DFT results

optB88-vdW//rev-vdW-DF2 run on elementary step Ta(NH2)F2(ad) → TaF2(ad) + NH2(ad) on ε-TaN(10-11) terminated by N atoms (remark: this method puts whole depositions too far uphill) finished: reaction energy (each species adsorbed separately) = -0.26 eV
r²SCAN on r²SCAN+rVV10 geometries run on OH-terminated α-cristobalite SiO2(101) bearing 4.9 single Si–OH groups per square nanometer, Al atom (bonded to 3 C, and to O of the surface) of intact adsorbed Al2Me6, θ = 0.61 nm⁻² (remark: partly dissociated, with a bond stretched by over 18%) finished: Bader charge of Al (ground state) = 2.32 e, Bader charge of Al (with the core hole, counting its charge) = 2.42 e, adsorbate's gain of Bader electrons with the core hole (which overstates the charge transfer) = 0.13
rev-vdW-DF2 run on reaction cyclo[CH2CH2CH2CH2CH2]* → cyclo[CH2CH2CH2CH2CH]* + H* on Si-terminated hexagonal MoSi2(10-11) (remark: the barrier may be too low, as DFT didn't follow the whole path) finished: C-H distance in the transition state (breaking bond) = 1.78 Å, magnitude of the transition state's imaginary frequency (rigid slab) = 338 cm-1, net Bader charge on the adsorbate in the transition state = -0.50 e, zero-point correction to the forward barrier = -0.16 eV
TASK on r²SCAN geometries run on SnO2 (P42/mnm) with Zr on 6.25% of the Sn sites (1.7×10²¹ cm⁻³), periodic array of neutral dopants, at the undoped r2SCAN lattice, no spin-orbit coupling (remark: the same calculation in HSE06 missed its lab check) finished: theoretical change in the band gap on doping (between the host-like band edges) = 0.286 eV
r2SCAN meta-GGA run on a-InGaZnO (In:Ga:Zn = 4:2:3), In atom (bonded to 5 O; 2.71 Å from the defect) at interstitial H (charge -1; as a hydroxyl; nearest metals In at 2.6 Å, In at 2.7 Å, In at 3.0 Å, Zn at 3.0 Å and In at 3.2 Å) (remark: not checked against measurements; a learned potential made the glass; metals trap two of the electrons, and in HSE06 such forms are almost never as stable as charge +1; without the cell's charged background, about 0.2 eV higher per unit of positive charge; with the core hole its sign may differ) finished: initial-state In 1s binding-energy shift (relative to its element's mean in the defect-free film) = 0.08 eV, initial-state In 1s binding-energy shift (relative to the same atom without the defect) = 0.17 eV
HISS run on baddeleyite (zirconium dioxide), Re incorporated on the Zr sublattice (Re(Zr)), total magnetization (μB): 1 for q = -2, 0 for q = -3 (remark: one charge is never the lowest (negative U); the spin is unsure; such values missed their lab check) finished: relaxation energy (charge -2, from the geometry of charge -3) = 1.20 eV, relaxation energy (charge -3, from the geometry of charge -2) = 1.08 eV
HSE06 on r²SCAN geometries run on InGaZnO4 (amorphous), Ga atom (bonded to 4 O; 3.65 Å from the defect) at interstitial H (charge -1; as H on metal; nearest metals Zn at 1.7 Å, Zn at 1.8 Å, Ga at 3.0 Å, Ga at 3.0 Å and Zn at 3.2 Å) (remark: such values missed their lab check; a learned potential made the glass; usually not the lowest form at this charge) finished: quadrupole coupling C_Q of ⁷¹Ga = -22.1 MHz
HISS run on one N atom replacing one O atom in amorphous In-Zn oxide (In:Zn atomic ratio 2:1), fourfold O site in the pristine host with Zn at 2.09 Å and In at 2.15, 2.17 and 2.21 Å, EF = EC, ½N2 and ½O2 as references (remark: a learned potential made the glass; not checked against measurements, and a related check on crystals missed; one site in one model) finished: formation energy (charge +1) = 5.13 eV, formation energy (charge -1) = 4.00 eV
r²SCAN+rVV10//rev-vdW-DF2 run on F atom transfer from adsorbed SiFCH3 to the Si-terminated C54-TiSi2(111) surface, leaving SiCH3* (remark: the same calculation in rev-vdW-DF2 missed its lab check) finished: activation barrier from the adsorbed reactant = 0.88 eV
CCSD(T)//PBE0-D3(BJ) run on gas-phase reaction TaCl4(OtBu) → TaCl3(OtBu) + Cl finished: bond dissociation enthalpy at 298 K = 377.6 kJ/mol
HSE06 + Boltzmann transport with a constant mean free path run on NRe2 (P63/mmc), r²SCAN geometry (remark: the same calculation in r2SCAN missed its lab check) finished: ordinary weak-field Hall coefficient at 295 K (negative if electron-like) (field along a) = -1.95 ×10⁻¹⁰ m³/C, ordinary weak-field Hall coefficient at 295 K (negative if electron-like) (field along c) = -2.21 ×10⁻¹⁰ m³/C, ordinary weak-field Hall coefficient at 295 K (negative if electron-like) (averaged over directions) = -2.04 ×10⁻¹⁰ m³/C
ωB97M-V//PBE0-D3(BJ) run on gaseous Fe(dmae)2, dmae: 2-dimethylaminoethoxo (remark: a ground state's spin is unsure) finished: ground-state spin multiplicity = 5
transition-state theory on r²SCAN+rVV10 run on H-terminated 4H-SiC(0001) with bilayer steps, reaction SiH3(g) + H* → SiH4(g) (abstraction by a radical) at a surface C atom at a step's edge, A = 2.62 nm² per surface cell (remark: this method missed its lab check on barriers; a barrierless path may exist) finished: log10 of the rate of crossing the barrier in s⁻¹ (from the gas at 1 Torr, per free site, 1100 °C) = 2.5, log10 of the rate of crossing the barrier in s⁻¹ (from the gas at 1 Torr, per free site, 1350 °C) = 2.8, log10 of the rate of crossing the barrier in s⁻¹ (from the gas at 1 Torr, per free site, 1600 °C) = 3.1
harmonic transition-state theory on optB88-vdW//rev-vdW-DF2 run on fragmentation of surface-bound CH2C(C)NH2 into surface-bound CH2CC and NH2 on the (001) face of beta-Mo2N terminated by molybdenum and nitrogen (remark: the same calculation in rev-vdW-DF2 missed its lab check on barriers; the program warned about an electronic state) finished: log10 of the forward rate constant in s⁻¹ (200 °C) = 4.0, log10 of the forward rate constant in s⁻¹ (300 °C) = 5.7, log10 of the forward rate constant in s⁻¹ (400 °C) = 7.0, log10 of the backward rate constant in s⁻¹ (300 °C, per site at unit coverages) = 1.4
ωB97M-V/SMD//B3LYP-D4 run on Si–O bond cleavage in the silicon oxynitride cluster model Si(NHSiH3)(OSiH3)(OH)-OSiH3 by F⁻ in aqueous solution, with 3 extra explicit water molecules and 1 M etchant, via an associative route (remark: this method missed its lab check) finished: electronic energy of the reactant complex relative to the separated reactants = -52.6 kJ/mol, electronic energy of the first transition state relative to the separated reactants (Si-F forms) = -45.1 kJ/mol, electronic energy of the intermediate relative to the separated reactants (adduct) = -67.8 kJ/mol, electronic energy of the second transition state relative to the separated reactants (Si-O breaks) = -13.9 kJ/mol, electronic energy of the product complex relative to the separated reactants = -34.1 kJ/mol
r²SCAN + Boltzmann transport with a constant mean free path run on Cu2LaMg (P63/mmc), r²SCAN geometry (remark: not checked against measurements) finished: transverse orbital magnetoresistance Δρ/ρ (averaged over three axes, with field times mean free path at 100 T nm) = 1.1 %, transverse orbital magnetoresistance Δρ/ρ (averaged over three axes, with field times mean free path at 1000 T nm) = 30 %, longitudinal orbital magnetoresistance Δρ/ρ (averaged over three axes, with field times mean free path at 100 T nm) = 0.47 %, longitudinal orbital magnetoresistance Δρ/ρ (averaged over three axes, with field times mean free path at 1000 T nm) = 11 %
HSE06 hybrid DFT run on corundum (aluminum oxide), Si incorporated on the Al sublattice paired with H in an interstitial position (Si(Al)–H(i)), charge +1, spin 1/2, about C1 symmetry, nucleus: O with 4 Al at 1.84 to 1.98 Å and 1 H at 2.03 Å, 2.03 Å from the atom with the most spin (remark: this charge is never the stable one) finished: isotropic ¹⁷O hyperfine coupling a = -38.3 MHz, axial ¹⁷O hyperfine coupling b (A∥ = a + 2b) = -9.03 MHz, quadrupole coupling eQVzz/h of ¹⁷O = 2.25 MHz, field-gradient asymmetry η = 0.56, net spin on the atom (in its Voronoi cell) = 0.049 electrons, net s spin on the atom (in its PAW sphere) = 0.005 electrons
scalar-relativistic r²SCAN run on isolated neutral B–C atom pair, lowest state found, positive when the dipole vector (− to +) points toward C finished: dipole moment (0.25 Å apart) = 1.26 D, dipole moment (0.3 Å apart) = 0.97 D, dipole moment (0.35 Å apart) = 0.76 D, dipole moment (0.4 Å apart) = 0.60 D, dipole moment (0.45 Å apart) = 0.48 D, dipole moment (0.5 Å apart) = 0.41 D
RPBE//r²SCAN+rVV10 run on fluorinated anatase TiO2(101), with 10.3 F per nm², reaction Ti* + 4 F* + 4 CH4(g) → Ti vacancy + Ti(CH3)4(g) + 4 HF(g) at a top Ti atom (originally bonded to 4 O and 2 F), 1.16 nm² cell (remark: r2SCAN+rVV10 missed its lab check on which materials etch) finished: overall reaction energy per atom removed = 10.38 eV
HSE06 hybrid DFT run on Lu-substituted polar orthorhombic HfO2 with Lu on 6.25% of cation sites and 1.56% of the O sites vacant to compensate it, stress-free, Hf30Lu2O63 SQS supercell, one configuration finished: mean static permittivity (at fixed strain) = 20.7, static permittivity along the long axis a (at fixed strain) = 18.2, static permittivity along b (at fixed strain) = 21.9, static permittivity along the polar axis c (at fixed strain) = 21.8
rev-vdW-DF2 run on pseudomorphic Zn film on V(100) (remark: the same calculation in r2SCAN+rVV10 missed its lab check on wetting) finished: energy per atom to add monolayer 1 from the unstrained bulk metal (negative if it wets) = -0.71 eV, energy per atom to add monolayer 2 from the unstrained bulk metal = -0.07 eV, energy per atom to add monolayer 3 from the unstrained bulk metal = 0.04 eV, change in surface energy from the first monolayer, against the bulk metal = -1.28 J/m², binding energy per atom of the first monolayer against free atoms (positive if bound) = 1.81 eV, energy per atom to bury the first monolayer under the substrate's top layer = 1.30 eV
PBE0-D3(BJ)//ωB97X-D3(BJ) run on gas-phase dissociation NMe3 → NMe2 + CH3, parent molecule: trimethylamine (remark: not checked against measurements) finished: bond dissociation energy at 0 K = 3.16 eV
r2SCAN meta-GGA run on a-InGaZnO (In:Ga:Zn = 3:1:1), In atom (bonded to 5 O; to 4 O without the defect; 3.33 Å from the defect) at interstitial H (charge -1; as H on metal; nearest metals Zn at 1.7 Å, In at 1.9 Å, In at 3.0 Å, In at 3.3 Å and Ga at 3.4 Å) (remark: such values missed their lab check, which had only other elements; a learned potential made the glass; usually not the lowest form at this charge) finished: quadrupole coupling C_Q of ¹¹⁵In = 260 MHz, field-gradient asymmetry η = 0.35
rev-vdW-DF2//r²SCAN+rVV10 run on bare Mo(110), reaction MoO2Cl2 → MoO2Cl* + Cl* at a full inhibitor layer of trichloro(propyl)silane (bound by Si(nPr)Cl3 → SiC3H7* + 3 Cl*; 2.0 per nm²), 1.54 nm² cell (remark: not checked against measurements; the inhibitors move aside, over an unknown barrier) finished: reaction energy (from the separated reactants to the adsorbed products) = -1.24 eV
CCSD(T)//PBE0-D3(BJ) run on the gas-phase reaction CH3 → CH2 + H finished: bond dissociation enthalpy at 298 K = 460.4 kJ/mol
harmonic transition-state theory on r²SCAN+rVV10//rev-vdW-DF2 run on surface decomposition of H2O* to OH* + H* on the Si termination of tetragonal-phase WSi2(112) (remark: the same calculation in rev-vdW-DF2 missed its lab check on barriers) finished: log10 of the forward rate constant in s⁻¹ (200 °C) = 9.0, log10 of the forward rate constant in s⁻¹ (300 °C) = 9.5, log10 of the forward rate constant in s⁻¹ (400 °C) = 9.8, log10 of the backward rate constant in s⁻¹ (300 °C, per site at unit coverages) = -4.9, log10 of the reaction probability per collision from the gas (300 °C) = -1.0
r2SCAN meta-GGA run on Al,F-codoped monoclinic ZrO2 (P21/c) with Al on 6.25% of cation sites and F on 3.12% of anion sites, stress-free, Zr30Al2O62F2 SQS supercell, one configuration (remark: not checked against measurements) finished: energy relative to the polar Pca21 phase = -47.3 meV per formula unit
r²SCAN + dilute-defect thermodynamics run on Al5Mo (R-3c), Mo-rich by 0.2 at.% (remark: this method missed its lab check on diffusion in compounds; uses lower magnetic states in which it wasn't relaxed) finished: effective activation energy at 300 °C of diffusion by the Al antisite-vacancy pair, formation plus migration (along c) = 10.93 eV
DFT-LDA run on ZrO2 with the monoclinic P21/c structure and dual cation substitution by Gd (3.12%) and Nb (3.12%), stress-free, Zr30GdNbO64 SQS supercell, one configuration (remark: not checked against measurements) finished: energy relative to the polar Pca21 phase = -35.7 meV per formula unit
PBE0-D3(BJ)//ωB97X-D3(BJ) run on gaseous NbCl4(NHMe), name: tetrachloro(methylamido)niobium (remark: not checked against measurements) finished: vertical ionization energy = 9.81 eV, vertical electron affinity = 2.42 eV, adiabatic electron affinity = 2.78 eV, anion vertical detachment energy = 3.02 eV
B3LYP-D4/C-PCM run on second intermediate in the aqueous cleavage of the Si-O bond of Si(NHSiH3)(OSiH3)(OH)-OSiH3 (a cluster model of silicon oxynitride) by acid hydrolysis with H3O⁺, 3 further explicit waters, etchant at 1 mol/L, associative path; at this point: adduct finished: Si-O distance (bond to the leaving group) = 1.708 Å
HSE06 on r²SCAN+rVV10 geometries run on cation-codoped polar orthorhombic HfO2 containing Al (3.12% of cation sites) and Nb (3.12% of cation sites), no applied stress, one quasirandom Hf30AlNbO64 supercell, lowest-energy route found for polarity inversion of 32 f.u., path unconstrained (remark: not checked against measurements) finished: switching barrier = 52.1 meV per formula unit